DFT results

formula	method	remark	result
amorphous Si13Se87	r2SCAN	a learned potential made the glass	dielectric constant κ (static) 7.149
amorphous Ta54Nb27Ge19 oxide	r2SCAN	a learned potential made the glass	dielectric constant κ (static) 17.514
amorphous Hf$_{0.79}$Y$_{0.21}$O$_{1.895}$	r2SCAN	a learned potential made the glass	dielectric constant κ (static) 19.398
amorphous Si$_{0.55}$B$_{0.37}$Al$_{0.08}$O$_{1.775}$	r2SCAN	a learned potential made the glass	dielectric constant κ (static) 3.994
amorphous Ge$_{41}$S$_{22}$Se$_{17}$Te$_{20}$	r2SCAN	a learned potential made the glass	dielectric constant κ (static) 14.727
amorphous B$_{0.69}$Na$_{0.21}$Al$_{0.1}$O$_{1.29}$	r2SCAN	a learned potential made the glass	dielectric constant κ (static) 5.111
amorphous In$_{0.31}$Sn$_{0.27}$Zn$_{0.25}$W$_{0.17}$O$_{1.765}$	r2SCAN	a learned potential made the glass	dielectric constant κ (static) 14.959
amorphous Si87B13 oxynitride with 31% N	r2SCAN	a learned potential made the glass	dielectric constant κ (static) 4.861
amorphous Hf$_{0.73}$Ta$_{0.27}$O$_{2.135}$	r2SCAN	a learned potential made the glass	dielectric constant κ (static) 20.127
amorphous Ge$_{38}$S$_{19}$Sb$_{13}$Te$_{30}$	r2SCAN	a learned potential made the glass	dielectric constant κ (static) 28.943
amorphous Si$_{0.6}$Sr$_{0.23}$B$_{0.09}$Y$_{0.08}$O$_x$N$_y$ (N/(N+O) = 0.35)	r2SCAN	a learned potential made the glass	dielectric constant κ (static) 9.341
amorphous Hf$_{0.64}$Al$_{0.36}$O$_{1.82}$	r2SCAN	a learned potential made the glass	dielectric constant κ (static) 16.408
amorphous Hf$_{0.51}$Zr$_{0.39}$Ti$_{0.1}$O$_2$	r2SCAN	a learned potential made the glass	dielectric constant κ (static) 22.770
amorphous Ge$_{0.82}$Zn$_{0.13}$Si$_{0.05}$O$_{1.87}$	r2SCAN	a learned potential made the glass	dielectric constant κ (static) 6.958
amorphous Si38H29C21N12 at 2.510 g/cm³	r2SCAN	a learned potential made the glass	dielectric constant κ (static) 8.464
amorphous Ge$_{39}$P$_5$Te$_{56}$	r2SCAN	a learned potential made the glass	dielectric constant κ (static) 27.732
amorphous Si$_{0.41}$B$_{0.29}$Ca$_{0.16}$Y$_{0.14}$O$_{1.625}$	r2SCAN	a learned potential made the glass	dielectric constant κ (static) 7.423
amorphous Sn$_{0.57}$Zn$_{0.25}$In$_{0.18}$O$_{1.66}$	r2SCAN	a learned potential made the glass	dielectric constant κ (static) 14.574
amorphous Al45La32Hf23 oxide	r2SCAN	a learned potential made the glass	dielectric constant κ (static) 15.492
amorphous Al$_{0.41}$Si$_{0.32}$Ba$_{0.27}$O$_x$N$_y$ (N/(N+O) = 0.19)	r2SCAN	a learned potential made the glass	dielectric constant κ (static) 10.064
amorphous Hf$_{0.64}$La$_{0.25}$Zr$_{0.11}$O$_x$N$_y$ (N/(N+O) = 0.34)	r2SCAN	a learned potential made the glass	dielectric constant κ (static) 23.782
amorphous Si$_{0.88}$P$_{0.12}$O$_{2.06}$	r2SCAN	a learned potential made the glass	dielectric constant κ (static) 4.110
amorphous Hf$_{0.91}$Sc$_{0.09}$O$_x$N$_y$ (N/(N+O) = 0.07)	r2SCAN	a learned potential made the glass	dielectric constant κ (static) 19.468
amorphous Hf$_{0.92}$Te$_{0.08}$O$_2$	r2SCAN	a learned potential made the glass	dielectric constant κ (static) 18.847
amorphous As39S61	r2SCAN	a learned potential made the glass	dielectric constant κ (static) 8.197
amorphous B$_{0.62}$Ge$_{0.2}$Ti$_{0.18}$O$_{1.69}$	r2SCAN	a learned potential made the glass	dielectric constant κ (static) 5.613
amorphous Sb$_{35}$Se$_{35}$Te$_{30}$	r2SCAN+rVV10	a learned potential made the glass	static dielectric constant κ 39.4
amorphous B39Si37Ge24 oxide	r2SCAN	a learned potential made the glass	dielectric constant κ (static) 4.114
amorphous In$_{0.38}$Ga$_{0.36}$Zn$_{0.26}$O$_{1.37}$	r2SCAN	a learned potential made the glass	dielectric constant κ (static) 15.278
amorphous Zr$_{0.69}$Mg$_{0.31}$O$_x$N$_y$ (N/(N+O) = 0.23)	r2SCAN	a learned potential made the glass	dielectric constant κ (static) 22.251
amorphous Ga$_{0.9}$Hf$_{0.1}$O$_{1.55}$	r2SCAN	a learned potential made the glass	dielectric constant κ (static) 12.538
amorphous Si$_{0.4}$Al$_{0.38}$B$_{0.22}$O$_x$N$_y$ (N/(N+O) = 0.17)	r2SCAN	a learned potential made the glass	dielectric constant κ (static) 5.831